Calculated properties

A (0001) slab of Pt2Ni (about 13 Å thick ({111} on the underlying cubic axes), with Rh for the outermost Pt) was studied in PBE, where its electronic DOS in a window of about ±0.2 eV centered on the Fermi energy equals 1.301 states/eV per atom, its spin polarization near the Fermi level equals -29.10 % and its maximum site-projected spin moment equals 0.976 μ_B.